AuGaO2 (space group P6_3/mmc)
functional: SevenNet-0 (machine-learned potential)
formation enthalpy: -1.2 eV per atom

PbZnTe2 (space group P-4m2)
functional: DFT-PBEsol
formation enthalpy: -0.2 eV per atom

TiMoSi4 (space group F222)
functional: PET-MAD-S 1.6 (machine-learned potential)
formation enthalpy: -0.5 eV per atom

Cs2TiBrI5 (space group I4mm)
functional: DFT (LDA)
formation enthalpy: -1.6 eV per atom